r²SCAN+rVV10 gives tetragonal AlCsPb₂Te₄ (No. 121) a magnetization M of 0.00 μB per atom. r2SCAN gives cubic La₄Rh₇Tl₆ (No. 229) a magnetization M of 0.00 μB per atom. r²SCAN+rVV10 predicts that tetragonal AsBaNa (No. 129) has a magnetization M of 0.00 μB per atom. r²SCAN+rVV10 predicts that NbS2Cl2 (C2/m) has a magnetization M of 0.00 μB per atom. r²SCAN+rVV10 gives NaTh4Ni4 (Pmmn) a magnetization M of 0.08 μB per atom. PBE predicts that L12 Co₃Ta has a magnetization M of 0.00 μB per atom. r²SCAN+rVV10 predicts that orthorhombic BaIr₂Pt₂Th₃ (No. 59) has a magnetization M of 0.00 μB per atom. r2SCAN predicts that Th2Ru2SnC (Immm) has a magnetization M of 0.00 μB per atom. PBEsol predicts that scandium orthoaluminate perovskite has a magnetization M of 0.00 μB per atom. r2SCAN predicts that rhombohedral Ca₂Ni₂Y (No. 148) has a magnetization M of 0.00 μB per atom. r2SCAN gives ThPd2Al3 (P6/mmm) a magnetization M of 0.00 μB per atom. r2SCAN gives Th3Al6H (P3m1) a magnetization M of 0.00 μB per atom.